* homoepitaxial Cu adatom on Cu(111) under 3% biaxial compressive strain: r2SCAN+rVV10 (remark: this method missed its lab check on metal adatoms) adsorption energy from the free atom (negative if bound) -3.185 eV
* isolated Ru adatom on Co(0001) with 25% Si in the top layer: r2SCAN+rVV10 (remark: this method missed its lab check on metal adatoms; the added element's arrangement is assumed) adsorption energy from the free atom (negative if bound) -4.433 eV
* single Ru adatom on Mo(110) covered by one pseudomorphic Ta layer: r2SCAN+rVV10 (remark: this method missed its lab check on metal adatoms; the added element's arrangement is assumed) adsorption energy from the free atom (negative if bound) -6.565 eV
* Ni monomer on the bare TiN(111) surface with Ti termination: rev-vdW-DF2 (remark: the same calculation in r2SCAN+rVV10 missed its lab check on metal adatoms; the program warned about an electronic state) adsorption energy from the free atom (negative if bound) -4.839 eV
* isolated Ru adatom on two pseudomorphic Cu layers grown on Ru(0001): RPBE (remark: the same calculation in r2SCAN+rVV10 missed its lab check on metal adatoms; the adatom is metastable, as it's lower once it enters or rearranges the surface; the added element's arrangement is assumed) adsorption energy from the free atom (negative if bound) -2.836 eV
* lone gold adatom on Au(100): r2SCAN+rVV10 (remark: this method missed its lab check on metal adatoms) adsorption energy from the free atom (negative if bound) -3.439 eV
* isolated Ru adatom on Ta(110) with 25% Al in the top layer: RPBE (remark: the same calculation in r2SCAN+rVV10 missed its lab check on metal adatoms; the added element's arrangement is assumed) adsorption energy from the free atom (negative if bound) -6.262 eV
* single W adatom on a pseudomorphic Pd monolayer on W(110): RPBE (remark: the same calculation in r2SCAN+rVV10 missed its lab check on metal adatoms; the added element's arrangement is assumed) adsorption energy from the free atom (negative if bound) -3.383 eV
* single Mo adatom on Ir(111) covered by one pseudomorphic Ru layer: r2SCAN+rVV10 (remark: this method missed its lab check on metal adatoms; the program warned about an electronic state; the added element's arrangement is assumed) adsorption energy from the free atom (negative if bound) -5.603 eV
* isolated Ru(ads) on biaxially strained Rh(111) (ε = −1.5%, compressive): r2SCAN+rVV10 (remark: this method missed its lab check on metal adatoms; the slab's magnetism may be an artefact) adsorption energy from the free atom (negative if bound) -4.565 eV
* a single Fe adatom on Si(111), with one H on each top Si atom: HSE06+D3(BJ)//r2SCAN+rVV10 (remark: the same calculation in r2SCAN+rVV10 missed its lab check on metal adatoms; the adatom is metastable, as it's lower once it enters or rearranges the surface; it lies within the top layers, so is no ordinary adatom) adsorption energy from the free atom (negative if bound) -1.408 eV
* single Sb adatom on the Ag(111) surface: RPBE (remark: not checked against measurements) adsorption energy from the free atom (negative if bound) -2.042 eV